Simulation summary

## W on Ti's site in amorphous TiSi, mean over sites
r2SCAN results
remark: not checked against measurements; a learned potential made the glass
substitution energy relative to bulk W and bulk Ti: 1.26 eV